crystal  symmetry  case  theory  remark  result
amorphous In-Ga-Zn oxide (In:Ga:Zn = 2:1:2)  -  O atom (of a hydroxyl; neighbours Ga at 1.88 Å (which has 4 O), Zn at 2.03 Å (4 O), Zn at 2.14 Å (6 O); H at 1.020 Å; 1.02 Å from the defect) at interstitial H (charge +1; as a hydroxyl; nearest metals Ga at 2.3 Å, Ga at 2.3 Å, Zn at 2.7 Å, In at 2.8 Å and Zn at 3.0 Å)  HSE06 on r2SCAN geometries  such values missed their lab check; a learned potential made the glass; the sign means little, as η is near 1  oxygen-17 quadrupolar coupling C_Q 3.62 MHz; electric field gradient asymmetry parameter 0.90
β-Si3N4 (0001) surface with NH2 and NH densities of 6.0 and 6.0 nm⁻², respectively  -  reaction N-H* + SiH2Cl2 → N-SiH2Cl* + HCl (first ligand exchange), surface supercell of 1.50 nm²  r2SCAN+rVV10  -  zero-point vibrational energy (ZPVE) correction to the adsorption energy of the reactant before it reacts 0.07 eV; ZPE(separated products) − ZPE(separated reactants) -0.12 eV
the gas-phase dissociative ionization e⁻ + FeF2(CO)2 → FeF2(CO)⁺ + CO + 2 e⁻  -  -  ωB97M-V//ωB97X-D3(BJ)  not checked against measurements  reaction threshold energy from thermochemistry at 0 K 10.41 eV
a random wurtzite Al0.917Y0.083N alloy  -  -  DFT (r2SCAN)  -  a-axis length 3.170 angstrom; lattice constant c 5.029 Å; Al-N bond length (average) 1.904 angstrom; N-Y bond length (average) 2.188 angstrom
Ti2AlC  P63/mmc  H bound to the Ti vacancy, H coordinated by 3 Ti, one Al displaced from its lattice site onto the Ti sublattice, vacancy formation energy included, referenced to H2 gas and elemental Ti  DFT (r2SCAN)  not checked against measurements  heat of solution without zero-point correction 3.42 eV; zero-point-corrected energy of solution ΔE_sol 3.49 eV
melt-quenched amorphous InGaZnO4 (quench rate 3 K/ps)  -  O atom (neighbours Ga at 1.93 Å (which has 5 O), Zn at 2.00 Å (4 O), Ga at 2.00 Å (5 O), In at 2.32 Å (6 O); 2.28 Å from the defect) at an O vacancy holding one H (charge -1; as H on metal; the missing O was bonded to 1 In, 1 Ga and 2 Zn; nearest metals Zn at 1.6 Å, Zn at 1.9 Å, Ga at 2.2 Å, In at 2.6 Å and Ga at 3.0 Å)  DFT (r2SCAN)  such values missed their lab check; a learned potential made the glass; metals trap two of the electrons, and in HSE06 such forms are almost never as stable as charge +1  oxygen-17 quadrupolar coupling C_Q 2.10 MHz; electric field gradient asymmetry parameter 0.37
gas-phase dissociative ionization e⁻ + SiCl3(acac) → SiCl2(acac) + Cl⁺ + 2 e⁻  -  acac: acetylacetonato  PBE0-D3(BJ)//ωB97X-D3(BJ)  not checked against measurements  reaction threshold energy from thermochemistry at 0 K 15.81 eV
silicon  -  Cl interstitial defect paired with a Ge substitutional, charge +1, C1 symmetry, local vibrational mode: the only one, an asymmetric Si-Cl-Si stretch  DFT (r2SCAN)  may depend on the cell's size and k-points  higher of the kinetic energy distribution (KED) fractions for the 2 silicon atoms 2.14 Å from the defect's chlorine 0.15; fraction of the mode's kinetic energy on a Si atom 2.14 Å from the defect's Cl atom (smaller fraction of 2 such atoms) 0.15; fraction of the mode's kinetic energy localized on the defect's Cl atom 0.13; squared amplitude of the normalized mass-weighted eigenvector on a nearby Si atom (larger value of 2 such atoms) 0.12; mode kinetic energy fraction on the smaller contributor of 2 nearby Si atoms 0.11
bare ruthenium(0001)  -  RuO4 adsorbed on a full inhibitor layer of methanethiol (bound by MeSH → CH3S* + ½ H2; 6.3 per nm²), less one molecule per cell,, 1.57 nm² surface unit cell, gas-phase pressure of 10 Pa  transition-state theory on optB88-vdW//r2SCAN+rVV10  not checked against measurements; the inhibitors move aside, over an unknown barrier; with estimated vibrations  log10(equilibrium coverage) of the molecularly adsorbed species at 250 °C, as a fraction of sites and with reactions neglected 0.0
gas-phase reaction RuO4 + SiH(OSiH3)3 → RuH(O)3(OSi(OSiH3)3)  -  second reactant: a molecular model of a hydride; surface modeled: silica  r2SCAN-D4//ωB97X-D3(BJ)  not checked against measurements  activation enthalpy at 298 K relative to the separated reactants on the singlet surface 108.5 kJ/mol
hydroxylated anatase TiO2(001) with a terminal OH coverage of 4.7 per nm², in which 1.6 OH per nm² have been replaced by F  -  cell area 1.28 nm²  RPBE//r2SCAN+rVV10  a rebuilt layer, which a real surface needn't reach  ΔE_vac vs. the unmodified surface (referenced to the potential deep in the slab) 0.36 eV
8-formula-unit BaTiO3 perovskite supercell with 6 Zr substituted for Ti  -  unstressed P4mm structure, one quasi-random configuration, a ≤ b ≤ c in pseudocubic notation  r2SCAN+rVV10  not checked against measurements; the cell is polar, so this may be a frozen ferroelectric's response; its symmetry isn't settled; includes local shifts around the defects  ionic polarization calculated from formal charges 8.0 μC/cm2
cyclo[CH2CH2CH2CH2CH]* + * → cyclo[CH2CH2CH2CHCH]* + H* over W(110)  -  -  optB88-vdW//rev-vdW-DF2  not checked against measurements  ΔEr (each adsorbed species calculated separately) -0.68 eV
acetylacetone (enol) adsorbed on diamond(100)-(2×1), with one H on each dimer atom  -  intact molecule, surface coverage 0.99 nm^-2  r2SCAN+rVV10  -  surface distortion energy 0.00 eV; E_def(adsorbate) 0.00 eV; E_int between the deformed adsorbate and surface -0.49 eV; change in nonlocal dispersion energy on adsorption -0.37 eV
third intermediate in the aqueous cleavage of the Zr-O bond of ZrF3-OZr(OH)3 (a cluster model of ZrO2) by HF2⁻  -  3 further explicit waters, etchant at 1 mol/L, a path on which the metal first binds the new group; at this point: with the bond whole and a new group other than water on the metal  ωB97M-V/SMD//B3LYP-D4  -  Wiberg bond index (WBI) for the Zr-O bond to the departing group 0.46; net atomic charge of the zirconium centre from intrinsic atomic orbitals 1.88 e; leaving-oxygen IAO charge -0.83 e
amorphous In-Ga-Zn-O (In:Ga:Zn = 4:2:3)  -  In atom (neighbours O at 2.10, 2.21, 2.25 and 2.32 Å; H at 1.75 Å; nearest metal Ga at 3.06 Å; 1.75 Å from the defect) at interstitial H (charge -1; as H on metal; nearest metals In at 1.7 Å, In at 2.1 Å, Zn at 2.9 Å, Ga at 3.0 Å and In at 3.1 Å)  DFT (r2SCAN)  not checked against measurements; a learned potential made the glass; usually not the lowest form at this charge; without the cell's charged background, about 0.2 eV higher per unit of positive charge; with the core hole its sign may differ  initial-state In 1s binding energy relative to the average for indium in the defect-free film 0.21 eV; initial-state In 1s core-level binding energy shift relative to the same atom in the defect-free structure -0.01 eV